RbLaCl4 (R-3m) / PBE+D3(BJ) / G_VRH: 10.13 GPa / VRH Young's modulus: 26.88 GPa / C11: 42.35 GPa / C12: 24.38 GPa / C13: 18.77 GPa
TaVC (#156) / MACE-MPA-0 (machine-learned potential) / G_VRH: 103.0 GPa / VRH Young's modulus: 271.4 GPa / C11: 412.3 GPa / C12: 141.1 GPa / C13: 168.6 GPa / C33: 454.5 GPa
ZnCd3O4 (#221) / DFT (r2SCAN) / G_VRH: 56.51 GPa / VRH Young's modulus: 151.3 GPa / Poisson's ratio ν_H in the Hill approximation: 0.339 / aggregate compressional wave velocity V_P: 5.432 km/s / transverse sound velocity v_t of the polycrystalline aggregate: 2.683 km/s / Debye temperature Θ_D from the average sound velocity: 388.1 K
PrFe2GaSb (I4mm) / SevenNet-l3i5 (machine-learned potential) (remark: doubtful: it relaxed to a cell whose proportions differ from the given one's by over 8%) / G_VRH: 36.34 GPa / VRH Young's modulus: 92.55 GPa / C11: 122.4 GPa / C12: 53.81 GPa / C13: 50.65 GPa / C33: 76.41 GPa
In4AsP3 (P-43m) / MACE-MPA-0 (machine-learned potential) / G_VRH: 26.32 GPa / VRH Young's modulus: 69.59 GPa / alloy formation enthalpy from the F-43m parent compounds InAs and InP: 0.391 meV atom⁻¹ / Poisson's ratio ν_H in the Hill approximation: 0.322 / empirically predicted hardness H_V: 3.975 GPa / aggregate compressional wave velocity V_P: 4.589 km/s
Ca2SbCl (P3m1) / DFT-PBEsol / G_VRH: 9.38 GPa / VRH Young's modulus: 25.45 GPa / C11: 46.52 GPa / C12: 20.48 GPa / C13: 20.40 GPa
InAl2GaAs3Sb (#8) / DFT-PBEsol / G_VRH: 32.90 GPa / VRH Young's modulus: 83.59 GPa / highest Γ-point phonon frequency of the simulation cell: 357.1 1/cm / alloy formation enthalpy from the Cm parent compounds InGa3As3Sb and InAl3As3Sb: 11.15 meV atom⁻¹ / Poisson's ratio ν_H in the Hill approximation: 0.271 / empirically predicted hardness H_V: 4.967 GPa
YInAlN3 (#8) / SevenNet-0 (machine-learned potential) / G_VRH: 48.70 GPa / VRH Young's modulus: 130.0 GPa / highest Γ-point phonon frequency of the simulation cell: 637.2 1/cm / Poisson's ratio ν_H in the Hill approximation: 0.334 / aggregate compressional wave velocity V_P: 6.185 km/s / transverse sound velocity v_t of the polycrystalline aggregate: 3.086 km/s
Na6AuAgO4 (#65) / MACE-MPA-0 (machine-learned potential) / G_VRH: 15.61 GPa / VRH Young's modulus: 40.97 GPa / highest Γ-point phonon frequency of the simulation cell: 544.0 1/cm
CdZnCl4 (#12) / PET-OMat-S+D3(BJ) (machine-learned potential) / G_VRH: 10.13 GPa / VRH Young's modulus: 26.38 GPa
Li9Sb2As (Cmcm) / MACE-MPA-0 (machine-learned potential) / G_VRH: 27.13 GPa / VRH Young's modulus: 63.96 GPa / highest Γ-point phonon frequency of the simulation cell: 424.1 1/cm / alloy formation enthalpy from the P63/mmc parent compounds Li3Sb and Li3As: 9.439 meV atom⁻¹
In2SbP (#115) / DFT-PBE (remark: doubtful) / G_VRH: 19.94 GPa / VRH Young's modulus: 52.21 GPa / Poisson's ratio ν_H in the Hill approximation: 0.309 / aggregate compressional wave velocity V_P: 3.769 km/s / transverse sound velocity v_t of the polycrystalline aggregate: 1.981 km/s / Debye temperature Θ_D from the average sound velocity: 209.4 K